## Bi on Mo's site in free-standing monolayer 2H-MoSe2
HSE06 hybrid DFT results
maximum stable charge state: 1 e
most negative stable charge state: -1 e

## ScAl7N8 (Cm), interstitial Pd, an ordered alloy
DD-RSH-CAM results
remark: a lower state may be missing; a further charge may be stable; this method missed its lab check
most positive stable charge state: 4 e